Relaxed structures from a DFT study of the gas-phase insertion WO2Cl2 + GeH2 → WO2(GeH2Cl)Cl

They can include metastable forms and fragments. Learned potentials proposed many of the starting structures.

A free molecule (2 Cl, 1 Ge, 2 H, 2 O and 1 W atoms, singlet), relaxed in ωB97X-D3(BJ):
8
pbc="F F F"
W 0.746 0.933 -0.537
Cl 2.288 -0.111 -1.815
Cl 0.484 -2.139 1.259
Ge -0.954 -0.717 0.48
H -1.786 -0.194 1.651
H -1.82 -1.471 -0.536
O 1.3 1.688 0.87
O -0.258 2.01 -1.371

An intermediate (2 Cl, 1 Ge, 2 H, 2 O and 1 W atoms, singlet), relaxed in ωB97X-D3(BJ):
8
pbc="F F F"
W 0.763 0.723 -0.399
Cl 0.503 -1.84 -0.019
Cl 2.81 0.06 -1.22
O -0.012 1.563 -1.649
O 1.068 1.807 0.866
Ge -1.247 -0.506 0.582
H -2.431 -1.026 -0.237
H -1.454 -0.781 2.074

The reactants' complex (2 Cl, 1 Ge, 2 H, 2 O and 1 W atoms, singlet), relaxed in ωB97X-D3(BJ):
8
pbc="F F F"
W -0.529 -0.144 -0.523
Cl -2.191 1.386 -0.112
Cl -1.95 -1.628 -1.497
O 0.5 0.428 -1.714
O 0.39 -1.275 0.512
Ge 1.248 -0.042 1.777
H 0.115 0.993 0.812
H 2.417 0.283 0.745
